Ni9Hf2Ge (No. 123) by DFT (PBEsol) → formation energy from the elements -0.46 eV per atom
NbLaBaO5 (No. 1) by DFT (r2SCAN) → crystal density 6.29 g/cm3, formation energy with respect to competing phases 36 meV atom⁻¹, E_coh per atom 6.66 eV per atom